Computed values

the Si vacancy on Lu/Si-terminated CrB-type LuSi(001), ideal cut by RPBE + transition-state theory with r2SCAN vibrations (remark: the same calculation in r2SCAN missed its lab check on pure metals' adatoms; this ideal face wouldn't be stable in equilibrium) → log10[D_d (cm²/s)] across [100] at T = 300 °C -18.5, log10 of the mass-transfer surface diffusivity δ_s·D_s in cm^3/s across [100] at 100 °C, stoichiometric composition -48.7, log10 of the mass-transfer surface diffusivity δ_s·D_s in cm^3/s across [100] at 300 °C, stoichiometric composition -34.8, log10 of the mass-transfer surface diffusivity δ_s·D_s in cm^3/s across [100] at 400 °C, stoichiometric composition -31.0